Calculations on FeTi6SbO16 (C2/m) with PBEsol+U, on the structure from r2SCAN+U yield a high-frequency dielectric constant of 7.30.

With DFT-r2SCAN, we obtain for As2TeSe2 (R-3m) a high-frequency dielectric constant ε_∞ (r2SCAN) of 37.23.

Calculations on Cu2Ta4O11 (C2/c) (temperature: 300) with Boltzmann equation in r2SCAN+U yield a mean phonon thermal conductivity κ_ph at 300 K calculated using r2SCAN with a Hubbard U correction of 2.11 W/(m·K), a smallest principal value of the lattice thermal conductivity tensor at 300 K from the Boltzmann transport equation with r²SCAN+U of 1.55 W/(m·K), a r2SCAN+U Boltzmann-transport phonon thermal conductivity anisotropy factor (highest/lowest direction) at T = 300 K of 1.89, a mean relative phonon linewidth at 300 K (r2SCAN+U) of 3.6 % and a wave-like tunneling fraction of the lattice thermal conductivity at 300 K from the Boltzmann transport equation with r2SCAN+U of 31.61 %.

Calculations on CsTlIn2Te4 (C2/c) with r2SCAN+rVV10 yield a modulus of rigidity of 7 GPa and a tensile modulus of 19 GPa.

With DFT-r2SCAN, we obtain for Mn3As (Cmcm) a net magnetic moment μ of 0.00 Bohr magnetons per atom.

Calculations on GeSi3C4 (I-42m) (temperature: 300, grain: 20, mass of: Ge, mass: 28.1) with Boltzmann equation in r2SCAN, with Ge's mass set to 28.1 yield an average lattice thermal conductivity at 300 K for a grain size of 20 nm (BTE, r2SCAN, atomic mass of one element modified) of 29.90 W/(m·K).

Calculations on K4Ba3Bi7O21 (R-3m) with r2SCAN+rVV10 yield a bulk modulus B_0 of 126 GPa.

Calculations on CaNiBN (P4/nmm) (spin-orbit: if heavy) with DFT-r2SCAN yield a r2SCAN logarithmically averaged phonon energy ħω_log, with the spin-orbit coupling correction if any of 37.3 meV, a λ_L (clean limit) of 96 nm, a r2SCAN superconducting coherence length in the clean limit, including any spin-orbit correction of 1482 nm and a λ⟨ω²⟩ (r2SCAN, with any SOC correction) of 929 meV².

With r2SCAN+DMFT at 600 K with a fixed double counting, paramagnetic, with an assumed rate for phonons, we obtain for MnPdCu6 (Fm-3m) (double counting: fixed, bands: r2scan, kelvin: 600) a dc resistivity ρ at T = 600 K (DMFT) of 57 μΩ-cm.

With DFT-r2SCAN, we obtain for Sc3B4S (R-3m) (spin-orbit: if heavy) a 300 K resistivity of 8-nm-wide square nanowires from r2SCAN, corrected for spin-orbit interaction where applicable of 33.2 μΩ-cm.

With DFT-r2SCAN, we obtain for HfFe3 (P6_3/mmc) a volume per atom of 14.0 Å3/atom.

With DFT-PBEsol, we obtain for Co3BeSi4 (C2/m) a net magnetic moment μ of 0.00 Bohr magnetons per atom.

With DFT-r2SCAN, we obtain for Fe3AlSn2 (P6/mmm) a net magnetic moment μ of 0.00 Bohr magnetons per atom.

Calculations on the (100) Ag2AuGe5P6 surface (I-42m) with r2SCAN+rVV10 yield a surface energy σ of 1.21 J/m2.

Calculations on Mg7Sn2Bi2 (R-3m) with DFT-r2SCAN yield a volume per atom of 26.8 Å3/atom.

Calculations on AgCd3 (Pm-3m) with DFT-r2SCAN yield a D_calc of 9.31 g/cc, a formation energy with respect to competing phases of 37 meV atom⁻¹, an E_coh of 1.53 eV per atom and a DOS at the Fermi level of 0.31 per eV per atom.